When CsLaS2O8 (#164) is calculated with PBEsol, the lowest zone-center optical phonon frequency (negative if imaginary) is -34.12 cm^-1, the mean clamped-ion dielectric constant is 2.469, the long-wavelength index of refraction (isotropic average) is 1.571 and the optical anisotropy Δn (n_e − n_o) is -0.027.
When ScTi2N3 (Immm) is calculated with r2SCAN, the theoretical band gap is 0.0 eV.
When ordered Cd0.25Hg0.25Zn0.5Se (#111) is calculated with PBEsol, the elastic modulus C33 is 76.59 GPa, the elastic modulus C44 is 28.78 GPa, the Poisson's ratio ν_H in the Hill approximation is 0.342, the longitudinal acoustic velocity (polycrystalline average) is 3.693 km/s, the transverse elastic wave velocity in the polycrystal is 1.810 km/s and the elastic Debye temperature θ_D is 206.3 K.
We ran SevenNet-0 (machine-learned potential) on TaNbMo3 (#107) and found that its enthalpy of formation is -0.2 eV per atom.
When Au4TeSe5 (I4/m) (on the lattice of Ag4TeSe5) is calculated with SevenNet-l3i5 (machine-learned potential), the lowest zone-center optical phonon frequency (negative if imaginary) is -54.24 cm^-1.
We ran LDA on ScGaAl2N4 (Pmm2) (remark: doubtful: it includes the strain energy of another functional's geometry) and found that its enthalpy of formation is -1.5 eV per atom.
When EuSrSb2As2 (#6) is calculated with MACE-MPA-0 (machine-learned potential), the isotropic shear modulus μ (Hill approximation) is 19.66 GPa, the Young's modulus (Voigt–Reuss–Hill average) is 49.58 GPa, the Poisson's ratio ν_H in the Hill approximation is 0.261, the longitudinal acoustic velocity (polycrystalline average) is 3.123 km/s, the transverse elastic wave velocity in the polycrystal is 1.777 km/s and the elastic Debye temperature θ_D is 193.4 K.
We ran PBEsol0 on KBe4As3 (#123) and found that its theoretical band gap is 1.7 eV.
When TiSi6C7 (#160) is calculated with r2SCAN, the mass per unit volume is 3.327 g/cm^3, the nearest-neighbor distance averaged over all atoms is 1.897 Å, the cell length a is 3.105 Å, the c is 53.89 Å and the average Ti-site bond length (4 nearest neighbors) is 2.001 Å.
We ran r2SCAN+D3(BJ) on Te4As3PI4 (#156) ([1-100] axis strained uniaxially by +2.4%) (remark: without LO-TO splitting) and found that its highest Γ-point phonon frequency is 255 cm^-1.
When MoSi5C6 (P3m1) is calculated with PBEsol, the V/N is 11 Å³ per atom.
When Sn2Bi2Te2S3 (#8) is calculated with LDA, the V/N is 29 Å³ per atom.
We ran SevenNet-0 (machine-learned potential) on Pt4Pd3Si (#139) and found that its isotropic shear modulus μ (Hill approximation) is 26.31 GPa, its Young's modulus (Voigt–Reuss–Hill average) is 75.52 GPa, its elastic modulus C11 is 214.7 GPa, its elastic modulus C12 is 201.3 GPa, its elastic modulus C13 is 176.6 GPa and its elastic modulus C33 is 212.3 GPa.
We ran LDA on Zr4AuAg (#123) and found that its density of states within about 0.2 eV of the Fermi energy is 0.617 states/eV per atom.
We ran optB86b-vdW on MgCuAl (#189) and found that its V/N is 16 Å³ per atom.
When YInF4 (#15) is calculated with PET-MAD-S 1.6 (machine-learned potential), the V/N is 18 Å³ per atom.